DFT results

According to RPBE, Si dangling-bond defect of the Si_2O≡Si type near the interface of SiO2 on Si(001) (1.2 Å into the Si from interface 1, total charge 0, reaction: Si-H + HF → Si-F + H2) (remark: one path at one site in one model; not checked against measurements) has an energy of the transition state relative to the neutral passivated site alone and HF in the gas of 1.44 eV, an energy of the final state relative to the neutral passivated site alone and HF in the gas of -1.02 eV and a reaction energy from separated reactants to separated products of -1.11 eV.